Al2AsBi (I-42d), (110) slab, 8.5 Å film by DFT (PBEsol) -> surface energy γ 0.59 J m-2
YbPdBi (F-43m) by r2SCAN meta-GGA (remark: doubtful) -> DOS within ~0.4 eV of EF 5.566 states/eV per atom
ordered Cd0.125Zn0.875S0.75Te0.25 (Cm), neutral lithium at an interstitial site (Li_i), 32-atom cell by HSE06 hybrid DFT -> calculated max. energy gap near EF 1.650 eV, calculated gap between the highest occupied and lowest unoccupied levels 0.000 eV
wurtzite-derived Mg2SbN3, (110) slab, 5.1 Å film by HSE06 hybrid DFT -> electron affinity (EA) 3.90 eV